We ran r²SCAN on SrV2O4 (P21/c) and found that its largest atomic moment is 1.48 μB, its magnetisation is 0.00 T and its lead of parallel spins over the best other order is -3.3 meV per magnetic atom.
We ran r²SCAN+U on W3O8 (P21) and found that its largest atomic moment is 0.84 μB, its magnetisation is 0.00 T and its lead of parallel spins over the best other order is -11 meV per magnetic atom.